* Y3Ag2Au in P4/mmm: DFT (r2SCAN) (remark: metallic, and in good metals electrons carry most of the heat) B/G 2.51, P-wave velocity V$_{P}$ 3.90 km s⁻¹, transverse sound velocity 1.99 km s⁻¹, average sound velocity 2.23 km s⁻¹, Debye temp. 232 K, κ$_{min}$ 0.53 W m-1 K-1
* Ti2Ga5 in P4/mbm: DFT (r2SCAN) (remark: metallic, and in good metals electrons carry most of the heat) B/G 1.44, P-wave velocity V$_{P}$ 5.58 km s⁻¹, transverse sound velocity 3.35 km s⁻¹, average sound velocity 3.70 km s⁻¹, Debye temp. 434 K, κ$_{min}$ 1.1 W m-1 K-1
* HfVN in P4/nmm: DFT (r2SCAN) (remark: metallic, and in good metals electrons carry most of the heat) B/G 1.57, P-wave velocity V$_{P}$ 6.48 km s⁻¹, transverse sound velocity 3.81 km s⁻¹, average sound velocity 4.22 km s⁻¹, Debye temp. 543 K, κ$_{min}$ 1.5 W m-1 K-1
* Y$_{2}$Ag$_{3}$Au in P4mm: DFT (r2SCAN) (remark: metallic, and in good metals electrons carry most of the heat) B/G 2.61, P-wave velocity V$_{P}$ 3.80 km s⁻¹, transverse sound velocity 1.91 km s⁻¹, average sound velocity 2.15 km s⁻¹, Debye temp. 231 K, κ$_{min}$ 0.56 W m-1 K-1
* NaMnP in P4/nmm: DFT (r2SCAN) B/G 1.36, P-wave velocity V$_{P}$ 5.29 km s⁻¹, transverse sound velocity 3.22 km s⁻¹, average sound velocity 3.56 km s⁻¹, Debye temp. 399 K, κ$_{min}$ 0.93 W m-1 K-1
* Ba2Cu2Se2S in C2/m: r2SCAN+rVV10 B/G 2.04, P-wave velocity V$_{P}$ 3.94 km s⁻¹, transverse sound velocity 2.15 km s⁻¹, average sound velocity 2.39 km s⁻¹, Debye temp. 247 K, κ$_{min}$ 0.55 W m-1 K-1
* BaNiSn$_{6}$ in R-3m: DFT (r2SCAN) (remark: metallic, and in good metals electrons carry most of the heat) B/G 2.44, P-wave velocity V$_{P}$ 3.55 km s⁻¹, transverse sound velocity 1.83 km s⁻¹, average sound velocity 2.04 km s⁻¹, Debye temp. 200 K, κ$_{min}$ 0.43 W m-1 K-1
* Cr2Ga in I4/mmm: DFT (r2SCAN) (remark: metallic, and in good metals electrons carry most of the heat) B/G 1.03, P-wave velocity V$_{P}$ 5.65 km s⁻¹, transverse sound velocity 3.67 km s⁻¹, average sound velocity 4.03 km s⁻¹, Debye temp. 503 K, κ$_{min}$ 1.3 W m-1 K-1
* VPd6Sn in P4/mmm: DFT (r2SCAN) (remark: metallic, and in good metals electrons carry most of the heat) B/G 2.50, P-wave velocity V$_{P}$ 4.94 km s⁻¹, transverse sound velocity 2.52 km s⁻¹, average sound velocity 2.82 km s⁻¹, Debye temp. 339 K, κ$_{min}$ 0.90 W m-1 K-1
* Sr$_{3}$NbAs$_{3}$O in Pnma: r2SCAN+rVV10 B/G 2.12, P-wave velocity V$_{P}$ 4.22 km s⁻¹, transverse sound velocity 2.27 km s⁻¹, average sound velocity 2.54 km s⁻¹, Debye temp. 250 K, κ$_{min}$ 0.53 W m-1 K-1
* NaCl-type YTe: r2SCAN+rVV10 (remark: metallic, and in good metals electrons carry most of the heat) B/G 2.67, P-wave velocity V$_{P}$ 4.08 km s⁻¹, transverse sound velocity 2.04 km s⁻¹, average sound velocity 2.29 km s⁻¹, Debye temp. 222 K, κ$_{min}$ 0.48 W m-1 K-1
* Zr$_{2}$GaP in Cmcm: DFT (r2SCAN) (remark: metallic, and in good metals electrons carry most of the heat) B/G 1.99, P-wave velocity V$_{P}$ 5.88 km s⁻¹, transverse sound velocity 3.23 km s⁻¹, average sound velocity 3.60 km s⁻¹, Debye temp. 402 K, κ$_{min}$ 0.97 W m-1 K-1
* ScPd$_{7}$As$_{2}$ in I4/mmm: DFT (r2SCAN) (remark: metallic, and in good metals electrons carry most of the heat) B/G 3.45, P-wave velocity V$_{P}$ 4.72 km s⁻¹, transverse sound velocity 2.16 km s⁻¹, average sound velocity 2.44 km s⁻¹, Debye temp. 286 K, κ$_{min}$ 0.78 W m-1 K-1
* ScW2 in P63/mmc: DFT (r2SCAN) (remark: metallic, and in good metals electrons carry most of the heat) B/G 3.04, P-wave velocity V$_{P}$ 4.66 km s⁻¹, transverse sound velocity 2.23 km s⁻¹, average sound velocity 2.51 km s⁻¹, Debye temp. 283 K, κ$_{min}$ 0.73 W m-1 K-1
* Ca$_{2}$Rh$_{3}$P$_{3}$ in Immm: DFT (r2SCAN) (remark: metallic, and in good metals electrons carry most of the heat) B/G 1.93, P-wave velocity V$_{P}$ 6.10 km s⁻¹, transverse sound velocity 3.38 km s⁻¹, average sound velocity 3.76 km s⁻¹, Debye temp. 437 K, κ$_{min}$ 1.1 W m-1 K-1
* YHfCoAs$_{2}$ in P6$_{3}$mc: DFT (r2SCAN) B/G 1.65, P-wave velocity V$_{P}$ 5.10 km s⁻¹, transverse sound velocity 2.95 km s⁻¹, average sound velocity 3.28 km s⁻¹, Debye temp. 367 K, κ$_{min}$ 0.87 W m-1 K-1